According to DFT-PBEsol, the band of the twist of CH2 bonded to two C (mixed with the twist of CH2 bonded to C and Si; one mode per cell) at the reacting site after the step N-H* + Si(nPr)(OMe)3 → N-Si(nPr)(OMe)2* + MeOH on β-Si₃N₄(0001) with surface densities of 6.0 nm⁻² for NH₂ and 6.0 nm⁻² for NH (1.5 nm² cell) (remark: not checked against measurements; the product may have lower forms) has an infrared intensity (per cell, field normal to the surface) of 0.3 km/mol.